At the HSE06 level, V_O near the orthorhombic HfO2(100)/amorphous SiO2 interface (5.7 Å deep on the o-HfO2 side of interface 2, site bound to 3 Hf) (remark: one site in one model; a nearby site is lower; a lower state of another sort isn't counted; this method missed its lab check) shows a vertical transition level εv(+2 → +1) above the orthorhombic HfO2 valence band maximum of 4.94 eV, a Franck-Condon relaxation energy in charge state +1 after the vertical transition from +2 of 1.26 eV, a vertical transition level εv(+1 → +2) above the orthorhombic HfO2 valence band maximum of 2.42 eV, a Franck-Condon relaxation energy in charge state +2 after the vertical transition from +1 of 1.26 eV and a total mass-weighted displacement, +2/+1 of 4.4 amu^½ Å.
According to ωB97X-D3(BJ), the transition state of the gas-phase protolysis Ru(Me-amd)2(CO)2 + HN(CH3)2 → Ru(N(CH3)2)(Me-amd)(CO)2 + HMe-amd (singlet path; HMe-amd: N,N'-dimethylacetamidine, Me-amd: N,N'-dimethylacetamidinate) has an imag. freq. (abs. value) of 840 cm⁻¹ and a Hirshfeld fragment charge (first reactant) of 0.05 e.
At the HSE06 level, the Al interstitial in Si2CN4 (Aea2) (remark: a lower state may be missing; a charge may not be stable; the carriers may be the host's own; the host's gap may be too narrow; this method missed its lab check) shows an E_CBM - E(−3/−4) of 0.10 eV.
According to r²SCAN, one impact of a neutral 25 eV Ar atom on α-cristobalite SiO2(101) bearing 2.4 trimethylsiloxy groups and 2.4 OH per nm² (incident along the normal, on a line that passes 1.79 Å from H 0.4 Å above the top and 1.19 Å from H 0.1 Å below the top, slab at 0 K) (remark: not checked against measurements; a longer run might end differently; one trajectory, not a mean) has an energy of the relaxed post-impact slab and all outgoing species at rest, relative to the initial slab plus the isolated projectile of 0.28 eV.
According to ωB97M-V/C-PCM//B3LYP-D4, the aqueous cleavage of the Si-Ge bond of SiH-Ge at a corner of a ten-atom cage cut from silicon and capped with H, as on a (111) face, with Si elsewhere (a cluster model of SiGe) by F⁻ (associative pathway, 3 additional explicit waters, etchant concentration 1 mol/L) (remark: this method missed its lab check; no saddle was found, so a constrained structure stands in for it) has a Gibbs energy of the Si–Ge cleavage transition state (TS2) at 25 °C measured from the reactants at infinite separation of 75.2 kJ/mol and a free energy of the Si–O bond-forming transition state TS3 relative to the isolated reactants at 25 °C of 74.3 kJ/mol.
According to r2SCAN ΔSCF on r2SCAN+rVV10 geometries, an F atom (bonded to Mo; F-Mo 1.85 Å) of intact adsorbed MoF6 on clean (10-10) surface of wurtzite ZnO (θ = 0.75 nm⁻²) (remark: not checked against measurements; at best metastable, as a reacted form is lower; a bond of the surface opens; less sure, as electrons probably drifted into a level that the hole pulls down) has a ΔBE(F 1s) vs. F bonded to Mo in MoF6(g) of -3.65 eV and a final-state component ΔE_final of the F 1s shift from F bonded to Mo in MoF6 gas of -1.79 eV.
According to RPBE, a Ge dangling bond (backed by two Ge and one O) near the interface of GeO2 on Ge(001) (0.9 Å into the Ge from interface 1, total charge 0, reaction: Ge• + HF → Ge-F + H) (remark: one path at one site in one model; an end point may not be fully relaxed; the path dips below its start; the path dips below its end; not checked against measurements) has a reaction energy, ΔE of 1.60 eV.
According to rev-vdW-DF2, an ordered monolayer of the amine C6H7N (R-NH2 → RNH2*, R = phenyl) on pristine (10-10) face of GaN (packing density 4.06 molecules/nm², 2 per supercell) (remark: this kind of calculation missed its lab check; protons moved, so the layer isn't quite the equation's product) has a coating thickness t (highest atom of the surface before coating to highest atom of the monolayer, H ignored) of 4.8 Å.